Relaxed structures from a DFT study of OH adsorbed on Rh(211) precovered with 1.7 (EtCp) per nm²

They can include metastable forms and reference structures, such as a clean host or a free molecule. Learned potentials proposed many of the starting structures, and made any amorphous part.

A slab (C21H28ORh120), relaxed in rev-vdW-DF2 with the first 60 atoms held:
170
Lattice="13.4753 0 0 -2.6951 13.2031 0 0 0 25" pbc="T T F"
Rh 6.738 0 6
Rh -0.27 1.32 6
Rh 6.199 2.641 6
Rh -0.808 3.961 6
Rh 5.66 5.281 6
Rh -1.347 6.601 6
Rh 5.121 7.922 6
Rh -1.887 9.242 6
Rh 4.582 10.562 6
Rh -2.426 11.883 6
Rh 2.156 0.44 6.778
Rh 8.624 1.76 6.778
Rh 1.617 3.081 6.778
Rh 8.085 4.401 6.778
Rh 1.078 5.721 6.778
Rh 7.546 7.042 6.778
Rh 0.539 8.362 6.778
Rh 7.007 9.682 6.778
Rh 0 11.002 6.778
Rh 6.468 12.323 6.778
Rh 11.05 0.88 7.556
Rh 4.043 2.2 7.556
Rh 10.511 3.521 7.556
Rh 3.504 4.841 7.556
Rh 9.972 6.161 7.556
Rh 2.965 7.482 7.556
Rh 9.433 8.802 7.556
Rh 2.426 10.122 7.556
Rh 8.894 11.443 7.556
Rh 1.887 12.763 7.556
Rh 0 0 8.334
Rh 6.468 1.32 8.334
Rh -0.539 2.641 8.334
Rh 5.929 3.961 8.334
Rh -1.078 5.281 8.334
Rh 5.39 6.601 8.334
Rh -1.617 7.922 8.334
Rh 4.851 9.242 8.334
Rh -2.156 10.562 8.334
Rh 4.312 11.883 8.334
Rh 8.894 0.44 9.112
Rh 1.887 1.76 9.112
Rh 8.355 3.081 9.112
Rh 1.347 4.401 9.112
Rh 7.816 5.721 9.112
Rh 0.808 7.042 9.112
Rh 7.277 8.362 9.112
Rh 0.27 9.682 9.112
Rh 6.738 11.002 9.112
Rh -0.269 12.323 9.112
Rh 4.312 0.88 9.89
Rh 10.78 2.2 9.89
Rh 3.773 3.521 9.89
Rh 10.241 4.841 9.89
Rh 3.234 6.161 9.89
Rh 9.702 7.482 9.89
Rh 2.695 8.802 9.89
Rh 9.163 10.122 9.89
Rh 2.156 11.443 9.89
Rh 8.624 12.763 9.89
Rh 5.106 7.917 10.65
Rh 13.198 1.315 10.66
Rh 6.182 2.636 10.669
Rh 12.648 3.957 10.66
Rh 5.644 5.273 10.65
Rh 12.109 6.598 10.658
Rh 11.569 9.243 10.661
Rh 4.56 10.569 10.659
Rh 11.036 11.882 10.66
Rh 4.03 13.202 10.661
Rh 2.144 0.426 11.417
Rh 8.61 1.75 11.425
Rh 1.599 3.069 11.399
Rh 8.062 4.397 11.426
Rh 1.058 5.717 11.387
Rh 7.522 7.021 11.419
Rh 0.517 8.369 11.393
Rh 6.974 9.679 11.401
Rh -0.024 11.007 11.418
Rh 6.452 12.342 11.421
Rh 11.053 0.885 12.184
Rh 4.051 2.187 12.206
Rh 10.51 3.528 12.21
Rh 3.5 4.849 12.204
Rh 9.97 6.157 12.184
Rh 2.959 7.489 12.173
Rh 9.436 8.793 12.19
Rh 2.426 10.125 12.226
Rh 8.892 11.456 12.197
Rh 1.889 12.757 12.194
Rh 13.471 0.011 13.036
Rh 6.463 1.31 13.028
Rh -0.54 2.651 13.024
Rh 5.927 3.962 13.033
Rh -1.077 5.284 13.042
Rh 5.381 6.596 13.018
Rh -1.615 7.917 13.033
Rh 4.835 9.247 13.013
Rh -2.158 10.568 13.032
Rh 4.309 11.891 13.023
Rh 1.859 1.791 13.682
Rh 8.328 3.074 13.67
Rh 1.328 4.418 13.694
Rh 0.765 7.024 13.684
Rh 7.239 8.38 13.676
Rh 0.255 9.64 13.68
Rh 6.713 10.968 13.669
Rh 7.746 5.73 13.84
Rh -0.329 12.316 13.816
Rh 8.846 0.421 13.888
Rh 10.789 2.187 14.438
Rh 3.716 3.545 14.416
Rh 9.632 7.489 14.447
Rh 9.118 10.114 14.4
Rh 4.239 0.875 14.48
Rh 10.168 4.838 14.464
Rh 3.21 6.134 14.465
Rh 2.665 8.782 14.456
Rh 2.087 11.41 14.476
Rh 8.58 12.718 14.482
C 8.784 1.117 16.013
C 7.909 5.854 16
O 3.406 7.561 15.972
C -0.223 12.356 15.967
C 6.107 12.888 15.97
H 0.072 1.568 16.075
H 7.884 1.72 16.139
H 4.36 7.765 16.055
H 5.23 12.248 16.078
H -1.266 12.156 16.237
C 3.087 0.468 16.267
H 5.393 3.007 16.252
C 8.954 4.843 16.265
H 6.872 5.67 16.304
C 8.554 7.16 16.28
H 10.378 9.786 16.317
C 0.831 11.357 16.255
C 7.476 12.45 16.31
C 10.136 1.602 16.35
C 10.194 5.511 16.544
H 0.608 10.325 16.529
C 4.47 0.289 16.617
C 10.981 0.414 16.552
H 2.491 1.335 16.553
H 8.702 3.83 16.575
C 9.951 6.962 16.571
H 7.979 8.041 16.573
C 2.046 12.046 16.579
H 7.68 11.468 16.746
H -1.586 7.819 16.797
H 10.277 2.486 16.982
H 11.066 5.062 17.027
C -0.307 1.608 17.111
H 2.9 11.6 17.092
H 12.657 2.575 17.229
H 6.368 0.94 17.331
C 5.105 2.702 17.279
C 10.898 7.896 17.279
C 10.467 9.358 17.342
H 10.07 12.681 17.26
C 12.23 0.434 17.389
H 4.056 2.998 17.439
C 5.307 1.202 17.475
H 0.546 1.595 17.806
H 9.497 9.479 17.85
H 11.21 9.965 17.88
H 5.72 3.279 17.986
H 11.035 7.516 18.31
H 11.914 0.468 18.452
H 5.084 0.944 18.53

A slab (C21H28ORh120), relaxed in rev-vdW-DF2 with the first 60 atoms held:
170
Lattice="13.4753 0 0 -2.6951 13.2031 0 0 0 25" pbc="T T F"
Rh 6.738 0 6
Rh -0.27 1.32 6
Rh 6.199 2.641 6
Rh -0.808 3.961 6
Rh 5.66 5.281 6
Rh -1.347 6.601 6
Rh 5.121 7.922 6
Rh -1.887 9.242 6
Rh 4.582 10.562 6
Rh -2.426 11.883 6
Rh 2.156 0.44 6.778
Rh 8.624 1.76 6.778
Rh 1.617 3.081 6.778
Rh 8.085 4.401 6.778
Rh 1.078 5.721 6.778
Rh 7.546 7.042 6.778
Rh 0.539 8.362 6.778
Rh 7.007 9.682 6.778
Rh 0 11.002 6.778
Rh 6.468 12.323 6.778
Rh 11.05 0.88 7.556
Rh 4.043 2.2 7.556
Rh 10.511 3.521 7.556
Rh 3.504 4.841 7.556
Rh 9.972 6.161 7.556
Rh 2.965 7.482 7.556
Rh 9.433 8.802 7.556
Rh 2.426 10.122 7.556
Rh 8.894 11.443 7.556
Rh 1.887 12.763 7.556
Rh 0 0 8.334
Rh 6.468 1.32 8.334
Rh -0.539 2.641 8.334
Rh 5.929 3.961 8.334
Rh -1.078 5.281 8.334
Rh 5.39 6.601 8.334
Rh -1.617 7.922 8.334
Rh 4.851 9.242 8.334
Rh -2.156 10.562 8.334
Rh 4.312 11.883 8.334
Rh 8.894 0.44 9.112
Rh 1.887 1.76 9.112
Rh 8.355 3.081 9.112
Rh 1.347 4.401 9.112
Rh 7.816 5.721 9.112
Rh 0.808 7.042 9.112
Rh 7.277 8.362 9.112
Rh 0.27 9.682 9.112
Rh 6.738 11.002 9.112
Rh -0.269 12.323 9.112
Rh 4.312 0.88 9.89
Rh 10.78 2.2 9.89
Rh 3.773 3.521 9.89
Rh 10.241 4.841 9.89
Rh 3.234 6.161 9.89
Rh 9.702 7.482 9.89
Rh 2.695 8.802 9.89
Rh 9.163 10.122 9.89
Rh 2.156 11.443 9.89
Rh 8.624 12.763 9.89
Rh 11.577 9.238 10.65
Rh 6.72 0.001 10.661
Rh 13.187 1.323 10.661
Rh 6.185 2.641 10.66
Rh 12.654 3.96 10.662
Rh 5.651 5.275 10.659
Rh 12.11 6.593 10.671
Rh 5.101 7.917 10.659
Rh 4.562 10.559 10.658
Rh 11.03 11.88 10.654
Rh 2.126 0.436 11.4
Rh 8.6 1.769 11.418
Rh 1.6 3.099 11.42
Rh 8.076 4.389 11.418
Rh 1.064 5.711 11.428
Rh 7.527 7.026 11.399
Rh 0.514 8.359 11.43
Rh 6.987 9.675 11.386
Rh -0.024 10.982 11.418
Rh 6.448 12.328 11.392
Rh 11.049 0.89 12.196
Rh 4.042 2.214 12.195
Rh 10.512 3.527 12.199
Rh 3.506 4.844 12.184
Rh 9.979 6.156 12.243
Rh 2.962 7.488 12.21
Rh 9.434 8.792 12.173
Rh 2.423 10.117 12.183
Rh 8.892 11.428 12.199
Rh 1.892 12.755 12.19
Rh 13.459 0.003 13.029
Rh 6.468 1.327 13.032
Rh 12.929 2.645 13.024
Rh 5.928 3.972 13.036
Rh -1.076 5.27 13.032
Rh 5.386 6.608 13.025
Rh 11.853 7.922 13.026
Rh 4.848 9.249 13.04
Rh 11.308 10.562 13.021
Rh 4.316 11.876 13.028
Rh 8.874 0.402 13.674
Rh 1.861 1.725 13.667
Rh 7.79 5.752 13.688
Rh 0.784 7.037 13.673
Rh 7.224 8.365 13.682
Rh 6.715 10.985 13.689
Rh -0.306 12.339 13.674
Rh 8.299 3.088 13.817
Rh 1.302 4.38 13.89
Rh 0.198 9.69 13.854
Rh 4.268 0.872 14.398
Rh 3.244 6.145 14.438
Rh 2.09 11.45 14.445
Rh 8.568 12.717 14.407
Rh 10.707 2.151 14.472
Rh 3.735 3.474 14.479
Rh 10.189 4.834 14.499
Rh 9.648 7.498 14.453
Rh 2.625 8.8 14.463
Rh 9.112 10.143 14.458
C 8.402 3.142 15.97
C 1.273 3.632 15.972
C 1.252 5.064 16.019
O 9.661 8.893 16.02
C 0.384 9.818 16.01
H 0.398 2.989 16.078
H 6.051 5.45 16.051
C 9.376 2.061 16.223
H 7.346 3.011 16.233
H 0.352 5.665 16.155
H 5.548 0.549 16.303
C 2.642 3.195 16.311
C 9.113 4.402 16.312
H 11.702 6.697 16.349
C 1.431 8.807 16.273
H 10.589 9.088 16.256
H -0.643 9.641 16.349
C 1.029 11.127 16.285
H 9.075 1.036 16.446
C 2.604 5.55 16.353
C 2.672 9.478 16.541
C 10.636 2.643 16.58
C 3.45 4.362 16.552
H 8.584 5.297 16.644
H 1.181 7.796 16.589
C 2.427 10.929 16.567
H 0.451 12.005 16.581
H 2.847 2.212 16.743
C 10.477 4.101 16.653
H 4.367 11.785 16.779
H 2.747 6.434 16.985
H 3.548 9.031 17.017
H 11.446 2.121 17.095
C 5.663 5.529 17.081
H 5.167 6.509 17.162
C 5.643 0.123 17.329
H 5.218 3.412 17.283
C 3.379 11.865 17.267
C 4.702 4.381 17.388
H 12.43 4.504 17.386
C 11.4 6.409 17.372
C 11.41 4.893 17.53
H 10.401 6.833 17.55
H 4.677 0.245 17.843
H 6.51 5.524 17.783
H 6.389 0.732 17.862
H -1.38 6.875 18.089
H 3.522 11.486 18.299
H 4.387 4.447 18.449
H 11.148 4.639 18.577

A slab (C21H28ORh120), relaxed in rev-vdW-DF2 with the first 60 atoms held:
170
Lattice="13.4753 0 0 -2.6951 13.2031 0 0 0 25" pbc="T T F"
Rh 6.738 0 6
Rh -0.27 1.32 6
Rh 6.199 2.641 6
Rh -0.808 3.961 6
Rh 5.66 5.281 6
Rh -1.347 6.601 6
Rh 5.121 7.922 6
Rh -1.887 9.242 6
Rh 4.582 10.562 6
Rh -2.426 11.883 6
Rh 2.156 0.44 6.778
Rh 8.624 1.76 6.778
Rh 1.617 3.081 6.778
Rh 8.085 4.401 6.778
Rh 1.078 5.721 6.778
Rh 7.546 7.042 6.778
Rh 0.539 8.362 6.778
Rh 7.007 9.682 6.778
Rh 0 11.002 6.778
Rh 6.468 12.323 6.778
Rh 11.05 0.88 7.556
Rh 4.043 2.2 7.556
Rh 10.511 3.521 7.556
Rh 3.504 4.841 7.556
Rh 9.972 6.161 7.556
Rh 2.965 7.482 7.556
Rh 9.433 8.802 7.556
Rh 2.426 10.122 7.556
Rh 8.894 11.443 7.556
Rh 1.887 12.763 7.556
Rh 0 0 8.334
Rh 6.468 1.32 8.334
Rh -0.539 2.641 8.334
Rh 5.929 3.961 8.334
Rh -1.078 5.281 8.334
Rh 5.39 6.601 8.334
Rh -1.617 7.922 8.334
Rh 4.851 9.242 8.334
Rh -2.156 10.562 8.334
Rh 4.312 11.883 8.334
Rh 8.894 0.44 9.112
Rh 1.887 1.76 9.112
Rh 8.355 3.081 9.112
Rh 1.347 4.401 9.112
Rh 7.816 5.721 9.112
Rh 0.808 7.042 9.112
Rh 7.277 8.362 9.112
Rh 0.27 9.682 9.112
Rh 6.738 11.002 9.112
Rh -0.269 12.323 9.112
Rh 4.312 0.88 9.89
Rh 10.78 2.2 9.89
Rh 3.773 3.521 9.89
Rh 10.241 4.841 9.89
Rh 3.234 6.161 9.89
Rh 9.702 7.482 9.89
Rh 2.695 8.802 9.89
Rh 9.163 10.122 9.89
Rh 2.156 11.443 9.89
Rh 8.624 12.763 9.89
Rh 12.656 3.96 10.647
Rh 13.187 1.318 10.654
Rh 6.177 2.637 10.655
Rh 5.645 5.279 10.654
Rh 12.108 6.602 10.661
Rh 5.103 7.923 10.669
Rh 11.573 9.237 10.659
Rh 4.571 10.56 10.665
Rh 11.039 11.877 10.653
Rh 4.024 13.194 10.663
Rh 2.134 0.435 11.397
Rh 8.599 1.744 11.399
Rh 1.589 3.098 11.428
Rh 8.062 4.394 11.389
Rh 1.055 5.709 11.434
Rh 7.524 7.046 11.397
Rh 0.516 8.357 11.422
Rh 6.991 9.697 11.424
Rh -0.014 10.985 11.407
Rh 6.457 12.306 11.422
Rh 11.043 0.888 12.223
Rh 4.039 2.21 12.196
Rh 10.509 3.515 12.176
Rh 3.502 4.845 12.183
Rh 9.971 6.144 12.207
Rh 2.966 7.49 12.221
Rh 9.43 8.82 12.207
Rh 2.432 10.12 12.195
Rh 8.896 11.449 12.185
Rh 1.894 12.752 12.199
Rh 6.466 1.327 13.035
Rh 12.928 2.638 13.005
Rh 5.924 3.971 13.037
Rh 12.385 5.277 13.01
Rh 5.39 6.593 13.026
Rh 11.845 7.929 13.037
Rh 4.848 9.244 13.032
Rh 11.309 10.571 13.028
Rh 4.314 11.882 13.031
Rh 10.773 13.198 13.012
Rh 8.864 0.471 13.68
Rh 1.862 1.727 13.668
Rh 8.306 3.082 13.684
Rh 7.798 5.705 13.694
Rh 0.781 7.03 13.668
Rh 7.263 8.324 13.676
Rh -0.306 12.34 13.672
Rh 0.199 9.683 13.8
Rh 1.29 4.376 13.898
Rh 6.695 10.992 13.878
Rh 4.27 0.868 14.402
Rh 3.227 6.142 14.445
Rh 9.65 7.437 14.415
Rh 8.623 12.786 14.436
Rh 10.735 2.213 14.461
Rh 3.728 3.476 14.473
Rh 10.202 4.854 14.467
Rh 2.609 8.799 14.486
Rh 9.126 10.082 14.477
Rh 2.068 11.445 14.482
C 0.253 9.749 15.942
C 1.264 3.598 15.979
C 1.205 5.027 16.029
H 5.99 5.553 16.018
C 6.682 10.32 15.985
C 6.559 11.746 15.994
H -2.219 12.607 16.049
H 0.4 2.942 16.096
O 10.667 3.567 16.057
H 5.854 9.619 16.102
H 5.622 12.296 16.09
H 0.282 5.589 16.186
C 1.314 8.764 16.238
H -0.79 9.536 16.205
C 0.849 11.07 16.244
C 2.646 3.194 16.307
C 8.08 9.988 16.333
C 7.864 12.333 16.342
H 5.525 0.498 16.377
C 2.552 5.548 16.352
C 3.43 4.381 16.542
H 1.078 7.742 16.53
C 8.798 11.226 16.549
H 0.238 11.934 16.507
H 9.838 3.42 16.552
C 2.519 9.464 16.578
C 2.229 10.908 16.619
H 2.876 2.219 16.744
H 8.343 9.052 16.834
H 10.626 0.06 16.916
H 2.678 6.433 16.985
C 5.627 5.596 17.059
H 3.371 9.033 17.111
C 10.897 12.591 17.093
H 5.239 3.47 17.216
H 5.116 6.563 17.189
H 10.674 10.435 17.197
H 13.009 0.308 17.253
H 4.102 11.691 17.276
C 5.366 0.112 17.408
C 4.697 4.42 17.356
C 10.063 11.338 17.358
C 3.032 11.835 17.493
H 4.315 0.29 17.685
H 6.499 5.582 17.73
H -1.709 12.625 17.769
H 5.996 0.713 18.082
H 4.399 4.453 18.424
H 9.768 11.32 18.427
H 2.897 11.493 18.539

A slab (C21H27Rh120), relaxed in rev-vdW-DF2 with the first 60 atoms held:
168
Lattice="13.4753 0 0 -2.6951 13.2031 0 0 0 25" pbc="T T F"
Rh 6.738 0 6
Rh -0.27 1.32 6
Rh 6.199 2.641 6
Rh -0.808 3.961 6
Rh 5.66 5.281 6
Rh -1.347 6.601 6
Rh 5.121 7.922 6
Rh -1.887 9.242 6
Rh 4.582 10.562 6
Rh -2.426 11.883 6
Rh 2.156 0.44 6.778
Rh 8.624 1.76 6.778
Rh 1.617 3.081 6.778
Rh 8.085 4.401 6.778
Rh 1.078 5.721 6.778
Rh 7.546 7.042 6.778
Rh 0.539 8.362 6.778
Rh 7.007 9.682 6.778
Rh 0 11.002 6.778
Rh 6.468 12.323 6.778
Rh 11.05 0.88 7.556
Rh 4.043 2.2 7.556
Rh 10.511 3.521 7.556
Rh 3.504 4.841 7.556
Rh 9.972 6.161 7.556
Rh 2.965 7.482 7.556
Rh 9.433 8.802 7.556
Rh 2.426 10.122 7.556
Rh 8.894 11.443 7.556
Rh 1.887 12.763 7.556
Rh 0 0 8.334
Rh 6.468 1.32 8.334
Rh -0.539 2.641 8.334
Rh 5.929 3.961 8.334
Rh -1.078 5.281 8.334
Rh 5.39 6.601 8.334
Rh -1.617 7.922 8.334
Rh 4.851 9.242 8.334
Rh -2.156 10.562 8.334
Rh 4.312 11.883 8.334
Rh 8.894 0.44 9.112
Rh 1.887 1.76 9.112
Rh 8.355 3.081 9.112
Rh 1.347 4.401 9.112
Rh 7.816 5.721 9.112
Rh 0.808 7.042 9.112
Rh 7.277 8.362 9.112
Rh 0.27 9.682 9.112
Rh 6.738 11.002 9.112
Rh -0.269 12.323 9.112
Rh 4.312 0.88 9.89
Rh 10.78 2.2 9.89
Rh 3.773 3.521 9.89
Rh 10.241 4.841 9.89
Rh 3.234 6.161 9.89
Rh 9.702 7.482 9.89
Rh 2.695 8.802 9.89
Rh 9.163 10.122 9.89
Rh 2.156 11.443 9.89
Rh 8.624 12.763 9.89
Rh 6.727 -0.001 10.662
Rh 13.196 1.314 10.66
Rh 6.184 2.636 10.669
Rh 12.647 3.957 10.66
Rh 5.646 5.277 10.654
Rh 12.109 6.597 10.659
Rh 5.103 7.917 10.655
Rh 11.568 9.242 10.661
Rh 4.564 10.566 10.663
Rh 11.033 11.882 10.66
Rh 2.141 0.425 11.416
Rh 8.611 1.751 11.425
Rh 1.595 3.065 11.397
Rh 8.062 4.397 11.424
Rh 1.057 5.715 11.385
Rh 7.523 7.022 11.415
Rh 0.514 8.369 11.391
Rh 6.977 9.679 11.398
Rh -0.029 11.009 11.417
Rh 6.452 12.342 11.42
Rh 11.052 0.884 12.185
Rh 4.05 2.18 12.204
Rh 10.509 3.528 12.213
Rh 3.504 4.826 12.181
Rh 9.971 6.157 12.185
Rh 2.958 7.491 12.176
Rh 9.434 8.794 12.191
Rh 2.42 10.146 12.2
Rh 8.89 11.456 12.197
Rh 1.888 12.763 12.192
Rh 13.472 0.01 13.037
Rh 6.463 1.311 13.029
Rh -0.541 2.65 13.025
Rh 5.923 3.963 13.034
Rh -1.078 5.286 13.04
Rh 5.375 6.599 13.035
Rh -1.616 7.913 13.03
Rh 4.83 9.244 13.03
Rh 11.317 10.566 13.033
Rh 4.305 11.89 13.024
Rh 1.86 1.791 13.683
Rh 8.327 3.074 13.67
Rh 1.327 4.411 13.693
Rh 0.789 7.029 13.691
Rh 7.234 8.379 13.672
Rh 0.251 9.643 13.679
Rh 6.709 10.968 13.668
Rh 7.743 5.729 13.832
Rh -0.326 12.315 13.815
Rh 8.845 0.421 13.887
Rh 10.787 2.187 14.439
Rh 3.717 3.551 14.418
Rh 3.171 6.154 14.412
Rh 9.628 7.488 14.447
Rh 2.642 8.756 14.411
Rh 9.116 10.114 14.399
Rh 4.239 0.874 14.482
Rh 10.164 4.839 14.467
Rh 2.086 11.403 14.482
Rh 8.579 12.718 14.482
C 8.779 1.115 16.011
C 7.891 5.855 15.992
C -0.231 12.351 15.964
C 6.107 12.886 15.97
H 0.063 1.586 16.078
H 7.877 1.715 16.136
H 5.232 12.242 16.077
H -1.275 12.149 16.233
C 3.074 0.465 16.263
C 10.129 1.604 16.35
H 5.335 3.022 16.261
C 8.936 4.847 16.262
H 6.851 5.675 16.286
C 8.531 7.163 16.272
H 10.353 9.793 16.32
C 0.826 11.356 16.256
C 7.477 12.452 16.311
H 2.474 1.331 16.544
C 10.174 5.517 16.546
H 0.602 10.325 16.536
C 4.457 0.292 16.615
C 10.977 0.419 16.552
H 8.685 3.833 16.57
C 9.927 6.968 16.572
H 7.95 8.042 16.558
C 2.038 12.05 16.579
H 7.683 11.472 16.749
H 11.863 7.829 16.813
H 10.267 2.49 16.98
H 11.043 5.071 17.035
C -0.316 1.623 17.113
H 2.894 11.609 17.097
H 12.643 2.588 17.233
H 6.35 0.966 17.326
C 5.059 2.708 17.289
C 10.867 7.904 17.287
C 10.432 9.365 17.346
H 10.072 12.694 17.261
C 12.227 0.444 17.39
C 5.286 1.21 17.476
H 4.006 2.987 17.458
H 0.537 1.613 17.808
H 9.458 9.484 17.844
H 11.169 9.974 17.89
H 5.671 3.292 17.993
H 10.995 7.525 18.32
H 11.91 0.475 18.453
H 5.071 0.944 18.531
